DFT results

Cl diffusion along the Σ13 (510)[001] symmetric tilt grain boundary in fcc Cu by GGA-PBEsol (remark: the same calculation in r2SCAN missed its lab check) -> energy of the substitutional Cl above the most stable state of Cl there 0.23 eV, energy of the pair of substitutional Cl and a vacancy on Cu sites above the most stable state of Cl there 0.00 eV, energy of the Cl interstitial or interstitialcy above the most stable state of Cl there 0.36 eV